A Zn atom (bonded to 4 O; 2.40 Å from the defect) at interstitial H (charge -1; as a hydroxyl; nearest metals Zn at 2.3 Å, Zn at 2.3 Å, Ga at 2.4 Å, Zn at 2.4 Å and Zn at 2.6 Å) in amorphous Ga-Zn-O with Ga:Zn = 1:5 was studied in r2SCAN (remark: not checked against measurements; a learned potential made the glass; it may ionize in a larger cell; metals trap two of the electrons, and in HSE06 such forms are almost never as stable as charge +1; without the cell's charged background, about 0.2 eV higher per unit of positive charge; with the core hole its sign may differ), where its initial-state chemical shift of the Zn 1s binding energy from its mean in the defect-free film equals -0.05 eV and its initial-state contribution to the Zn 1s binding energy shift, referenced to the same atom with no defect present equals 0.06 eV.

Within r2SCAN, a Zn atom (bonded to 4 O; 3.53 Å from the defect) at an O vacancy (charge +2; the missing O was bonded to 1 Ga and 3 Zn; nearest metals Ga at 2.1 Å, Zn at 2.4 Å, Zn at 2.4 Å, Zn at 2.6 Å and Zn at 3.3 Å) in amorphous Ga-Zn-O with Ga:Zn = 1:2 (remark: not checked against measurements; a learned potential made the glass; includes a lasting rearrangement of the glass; without the cell's charged background, about 0.2 eV higher per unit of positive charge; with the core hole its sign may differ) is found to have an initial-state chemical shift of the Zn 1s binding energy from its mean in the defect-free film of 0.18 eV and an initial-state contribution to the Zn 1s binding energy shift, referenced to the same atom with no defect present of -0.08 eV.